Calculated properties

1. δ-Ho<sub>2</sub>O<sub>7</sub>Si<sub>2</sub> (space group Pnma, no. 62), at T = 300 K: r2SCAN κ<sub>L</sub> ∥ a (within one 100 nm grain) 2.7 W m-1 K-1, intragranular κ<sub>lat</sub> along the b axis (grain size 100 nm) 3.9 W m-1 K-1, lattice thermal conductivity along the c axis within a single 100 nm grain 3.4 W m-1 K-1